First-principles data

According to r2SCAN+rVV10, the etch step (*Si)SiI3 + HF(g) + H2O(g) → *SiH + H2O(g) + SiI3F(g) (HF breaking the last Si-Si back bond, with H2O as the proton's relay) on Si(111), with one H on each top Si atom (1.15 nm² cell) has a change in zero-point energy on co-adsorption of the two molecules before they react of 0.14 eV and a zero-point contribution to ΔE_rxn from separated reactants to separated products of 0.02 eV. According to r2SCAN+rVV10, the etch step *In + *OH + HF(g) + NH3(g) → *In-F + H2O(g) + NH3(g) (HF turning OH into H2O, with NH3 as the proton's relay, with its F going to In) on amorphous InGaZnO4 surface with an OH density of 6.9 nm⁻² (periodic surface cell, 1.16 nm² in area) (remark: one patch of a glass that a learned potential made; the surface is metastable, as it has a lower form) has a ZPE correction to the co-adsorption energy of the two molecules in the pre-reaction state of 0.16 eV.